First-principles data

compound & space group & system & method & remark & result \\
\hline
gaseous MgCp(SiMe3) & - & name: (cyclopentadienyl)(trimethylsilyl)magnesium & binary-encounter-Bethe (BEB) theory on Hartree-Fock orbitals with an ωB97M-V threshold & not checked against measurements & ⟨σ_ion v⟩ for Maxwellian electrons at kT_e = 2 eV 1.4e-15 m³/s; ⟨σ_ion v⟩ for Maxwellian electrons at kT_e = 3 eV 8.4e-15 m³/s; ⟨σ_ion v⟩ for Maxwellian electrons at kT_e = 5 eV 4.4e-14 m³/s; ⟨σ_ion v⟩ for Maxwellian electrons at kT_e = 10 eV 2e-13 m³/s \\
wurtzite AlN & - & substitutional Zr impurity at the Al site adjacent to a substitutional Ge impurity at the Al site, charge +1, spin 1/2, about Cs symmetry, nucleus: Al with 4 N at 1.85 to 1.90 Å, 3.2 Å from the atom with the most spin, mean of 2 alike & r2SCAN on HSE06 geometries & this charge is never the stable one; the sign means little, as η is near 1 & ²⁷Al quadrupolar coupling constant 2.66 MHz \\
α-GaN & - & substitutional Mn impurity at the Ga site adjacent to a substitutional Ca impurity at the Ga site, net spin moment: 2 μB for charge +1, 3 μB for charge 0 & hybrid DFT (HSE06) & such values missed their lab check & energy released on relaxing charge state +1 from the equilibrium geometry of charge state 0 to its own 0.64 eV; Huang–Rhys factor in charge state +1, starting from the geometry of charge state 0 12; effective phonon energy at charge +1, +1/0 configuration coordinate 50 meV; energy released on relaxing charge state 0 from the equilibrium geometry of charge state +1 to its own 0.75 eV; Huang–Rhys factor in charge state 0, starting from the geometry of charge state +1 14; effective phonon energy at charge 0, +1/0 configuration coordinate 50 meV \\
Si-site Hf near the boundary between SiO₂ and polar-face 4H-SiC & - & 2.5 Å into the amorphous SiO2 from interface 2, the C face, (000-1), of 4H-SiC against SiO2, at a site bonded to 1 C + 3 O & hybrid DFT (HSE06) & one site in one model; its rebonding leaves an atom further out short of a bond & net spin magnetic moment in charge state -1 1 Bohr magnetons; shortest bond distance from the Hf atom, to a neighbouring O, charge state -1 1.893 Å; IAO partial charge on Hf (charge state -1) 1.63 e; maximum on-site spin moment from Hirshfeld partitioning, on C, charge state -1 0.58 Bohr magnetons \\
cubic Mo & Im3̄m & (100) cleavage with Fe replacing Mo atoms at the fracture plane, 2.52 Fe atoms/nm² (1 per 4 primitive surface cells), charge-neutral supercell, cleaved between atomic layers 1.58 Å apart & PBEsol on rescaled r2SCAN geometries & the same calculation in r2SCAN missed its lab check; may be of another magnetic state; not fully relaxed & change in relaxed work of separation per Fe atom (bulk-to-surface segregation energy, negative if embrittling) -0.95 eV; change in relaxed work of separation ΔW_sep/W_sep,0 relative to the pure crystal -5.5 % \\
one O2 molecule on free-standing monolayer h-BN with a triangular 16-atom hole (ten B and six N) whose 12 rim atoms are replaced by O & - & relaxed defect not equivalent on both faces, the upper face chosen by convention & RPBE-D3(0) on r2SCAN+rVV10 geometries & r2SCAN+rVV10 missed its lab check on the few such cases measured & E_ads,phys (upper side, < 0 if bound) -0.099 eV \\
a-In–Ga–Zn–O with cation ratio In:Ga:Zn = 2:1:2 & - & O atom (bonded to 3 In and 1 Zn; to 2 In and 1 Zn without the defect; 2.51 Å from the defect) at interstitial H (charge -1; as H on metal; nearest metals In at 1.8 Å, In at 2.0 Å, Zn at 2.4 Å, Zn at 2.7 Å and In at 3.2 Å) & LAK on r2SCAN geometries & such values missed their lab check; a learned potential made the glass; usually not the lowest form at this charge & ¹⁷O NMR quadrupolar coupling parameter C_Q 1.63 MHz \\
a free-standing (001) film of 6 cation layers cut from monoclinic (P21/c) Hf0.5Zr0.5O2 & - & Hf and Zr in alternate planes, with 2 HF taken up on each face per 27 Å² cell & one-shot HSE06 on r2SCAN+rVV10 orbitals and geometries & not checked against measurements; sensitive to the arrangement of H; the k-mesh can miss a band edge & χ (bulk CBM, lower-E_vac side) 2.66 eV \\
B-Nb₂O₅ & C2/c & substitutional Cu impurity at the Nb site & r2SCAN with HSE06 band edges & a further charge may be stable; this method missed its lab check & upper limit of the stable charge-state range 3 e; lowest value of q among the stable charge states -4 e \\
P_In defect near the interface between Al₂O₃ and In-terminated InP(001) & - & 3.0 Å deep in InP, measured from interface 1 (upper cation-terminated (001) face of InP against Al₂O₃), 4 P neighbours & hybrid DFT (HSE06) & one site in one model; this method missed its lab check & P3̄1 Fermi-contact coupling constant of the atom with the highest spin density, charge state +1 841.6 MHz \\
interstitial O atom beneath the Mo₃Si(110) surface with Si termination & - & O adlayer at 10.3 at./nm² (7 at./cell), most weakly held atom buried at its energetically preferred site no more than 2.15 Å down, rest of the layer still on the surface & rev-vdW-DF2 & metastable, as a structure with another adatom moved lies over 1 eV lower & height of O relative to the top atomic plane of the clean surface -0.72 Å; nearest-neighbor O–Mo distance 1.94 Å; shortest distance from this oxygen atom to another oxygen atom of the layer 2.65 Å; Bader charge on O -1.13 e \\
gas-phase dissociation SiPhF3 → SiPhF2 + F & - & - & CCSD(T)//ωB97X-D3(BJ) & not checked against measurements & BDE at 0 K 7.06 eV \\